Computed values

r2SCAN gives O interstitial at the C-core Lomer dislocation in SiC [F-43m] (Burgers vector 1/2⟨110⟩, line along ⟨110⟩, glide plane (001), core structure: 5/7 ring, one defect per 12.3 Å of line) (remark: this method missed its lab check in Si; the crystal between the cell's cores is strongly sheared) a binding energy to the dislocation (positive = attractive) at a Fermi level 0.34 eV above the VBM of 4.26 eV and a binding energy to the dislocation (positive = attractive) at a Fermi level 1.66 eV above the VBM of 4.26 eV.
r2SCAN gives C interstitial at the perfect screw dislocation in Ge [Fd-3m] (Burgers vector 1/2⟨110⟩, line along ⟨110⟩, core structure: glide set, reconstructed with a double period, one defect per 16.1 Å of line) (remark: this method missed its lab check in Si) a binding energy to the dislocation (positive = attractive) at a Fermi level 0.05 eV above the VBM of 2.20 eV and a binding energy to the dislocation (positive = attractive) at a Fermi level 0.15 eV above the VBM of 2.30 eV.
r2SCAN gives W interstitial at the perfect 60° dislocation in Si [Fd-3m] (Burgers vector 1/2⟨110⟩, line along ⟨110⟩, glide plane (111), core structure: glide set, with a 5/7 ring and its core atoms paired along the line, one defect per 15.4 Å of line) (remark: this method missed its lab check; the clean dislocation would itself be charged) an Eb to the dislocation (q = 0, Eb > 0 attractive) of 0.54 eV.
r2SCAN predicts that Cu interstitial at the Al-core 30° Shockley partial dislocation in AlAs [F-43m] (Burgers vector 1/6⟨112⟩, line along ⟨110⟩, glide plane (111), core structure: glide set, with its core atoms paired along the line, one defect per 16.1 Å of line) (remark: this method missed its lab check in Si; includes the potential of a charged line, which depends on the cell) has a binding energy to the dislocation (positive = attractive) at a Fermi level 0.69 eV above the VBM of 0.50 eV and a binding energy to the dislocation (positive = attractive) at a Fermi level 1.4 eV above the VBM of 0.50 eV.
r2SCAN predicts that Ga on P's site at the P core of the 90° Shockley partial in InP [F-43m] (Burgers vector 1/6⟨112⟩, line along ⟨110⟩, glide plane (111), core structure: glide set, with the double-period reconstruction, one defect per 16.7 Å of line) (remark: this method missed its lab check in Si) has an Eb to the dislocation (q = 0, Eb > 0 attractive) of 1.75 eV, an Eb to the dislocation (q = -1, Eb > 0 attractive) of 1.84 eV and an Eb to the dislocation (q = -2, Eb > 0 attractive) of 1.98 eV.
r2SCAN predicts that O on As's site at the perfect screw dislocation in GaAs [F-43m] (Burgers vector 1/2⟨110⟩, line along ⟨110⟩, core structure: glide set, reconstructed with a double period, one defect per 16.0 Å of line) (remark: this method missed its lab check in Si) has a binding energy to the dislocation (positive = attractive) at a Fermi level 0.14 eV above the VBM of 1.47 eV and a binding energy to the dislocation (positive = attractive) at a Fermi level 0.79 eV above the VBM of 2.42 eV.
RPBE on PBEsol geometries predicts that S substituting for W at a ⟨100⟩ edge dislocation in W [Im-3m] (b = ⟨100⟩, line direction ⟨011⟩, slip plane (011), defect spacing of 8.9 Å along the line) (remark: the same calculation in r2SCAN missed its lab check) has a dislocation binding energy Eb (Eb > 0 means attraction) of 2.82 eV.
PBEsol predicts that Re on Rh's site at the 1/2⟨110⟩ edge dislocation in Rh [Fm-3m] (Burgers vector 1/2⟨110⟩, line along ⟨112⟩, glide plane (111), one defect per 9.3 Å of line) (remark: the same calculation in r2SCAN missed its lab check in other metals) has a dislocation binding energy Eb (Eb > 0 means attraction) of 0.16 eV.
PBEsol gives substitutional Ag (Ta site) at the mixed-character 1/2⟨111⟩ dislocation with 71° between line and Burgers vector in Ta [Im-3m] (b = 1/2⟨111⟩, ξ ∥ ⟨111⟩, (110) glide plane, defect repeated periodically every 8.5 Å along the line) (remark: the same calculation in r2SCAN missed its lab check) a dislocation binding energy Eb (Eb > 0 means attraction) of 0.16 eV.
r2SCAN gives Sc substituting for Al at a mixed (a+c) threading dislocation in AlN [P6₃mc] (1/3⟨11-23⟩(1-100) slip system, dislocation line along [0001], lowest-energy core configuration found, 1 defect per 10.0 Å of dislocation length) (remark: this method missed its lab check in Si; may not be converged with the cell's size) a binding energy to the dislocation (positive = attractive) at a Fermi level 0.9 eV above the VBM of 1.49 eV and a binding energy to the dislocation (positive = attractive) at a Fermi level 3.58 eV above the VBM of 2.09 eV.
r2SCAN predicts that interstitial lithium atom at a 90° Shockley partial dislocation in C [Fd-3m] (Burgers vector 1/6⟨112⟩, line along ⟨110⟩, glide plane (111), core structure: glide set, with the double-period reconstruction, one defect per 10.1 Å of line) (remark: this method missed its lab check in Si) has an Eb to the dislocation (q = +1, Eb > 0 attractive) of 2.44 eV.
dielectric-dependent r²SCAN hybrid on r²SCAN geometries gives Al-site Si in the core of the 30° Al-core Shockley partial in AlSb [F-43m] (Burgers vector 1/6⟨112⟩, line along ⟨110⟩, glide plane (111), core structure: glide set, with its core atoms paired along the line, one defect per 17.5 Å of line) (remark: the same calculation in r2SCAN missed its lab check in Si; includes the potential of a charged line, which depends on the cell) an Eb to the dislocation (q = +1, Eb > 0 attractive) of 0.88 eV.
PBEsol gives antimony replacing niobium at the pure screw (1/2)⟨111⟩ dislocation in Nb [Im-3m] (b = 1/2⟨111⟩, ξ ∥ ⟨111⟩, defect repeated periodically every 8.5 Å along the line) (remark: the same calculation in r2SCAN missed its lab check in other metals; only the best place tried, as it's hardly bound or is repelled) a dislocation binding energy Eb (Eb > 0 means attraction) of -0.01 eV.
r2SCAN gives the Ga vacancy at the P-core 30° Shockley partial in GaP [F-43m] (Burgers vector 1/6⟨112⟩, line along ⟨110⟩, glide plane (111), core structure: glide set, with its core atoms paired along the line, one defect per 15.4 Å of line) (remark: this method missed its lab check in Si; a neighbour fills the vacancy at the core or in the bulk) an Eb to the dislocation (q = 0, Eb > 0 attractive) of 1.53 eV.
r2SCAN gives a vacancy on the Zn site at an a+c threading mixed dislocation (TMD) in ZnO [P6₃mc] (1/3⟨11-23⟩(1-100) slip system, dislocation line along [0001], lowest-energy core configuration found, 1 defect per 10.4 Å of dislocation length) (remark: this method missed its lab check in Si; may not be converged with the cell's size) a binding energy to the dislocation (positive = attractive) at a Fermi level 0.11 eV above the VBM of 2.58 eV and a binding energy to the dislocation (positive = attractive) at a Fermi level 1.19 eV above the VBM of 1.98 eV.
PBEsol gives interstitial carbon at the prism-plane ⟨a⟩-type edge dislocation in Ti [P6₃/mmc] (Burgers vector b = 1/3⟨11-20⟩, dislocation line ∥ [0001], glide plane (1-100), defect spacing along the line 9.2 Å) (remark: the same calculation in r2SCAN missed its lab check in other metals) a dislocation binding energy Eb (Eb > 0 means attraction) of 0.16 eV.